Calculated properties

| compound | system | method | remark | initial-state ΔBE(Si 2p) due to the defect (single atom, lower ΔBE of 2 site types 3.6 Å from defect center) [eV] | initial-state Si 2p BE shift due to the defect for the atom with the higher of 2 distinct values 3.6 Å from its center [eV] | defect-induced O 1s BE shift in the initial-state approximation (one atom, 3.6 Å from the defect center) [eV] | defect-induced O 1s BE shift in the initial-state approximation (one atom, 3.7 Å from the defect center) [eV] | defect-induced Si 2p BE shift in the initial-state approximation (one atom, 3.7 Å from the defect center) [eV] |
|---|---|---|---|---|---|---|---|---|
| SiO2 on (1-100) 4H-SiC | O vacancy (charge +2; 2.6 Å into the amorphous SiO2 from the interface; nearest its centre are Si at 2.0 Å, Si at 2.1 Å and O at 2.1 Å) in a stack | PBEsol on HSE06 geometries | atoms' shifts narrowly missed their lab check; one small model of the interface | 1.36 | 1.48 | 1.01 | 0.89 | 0.94 |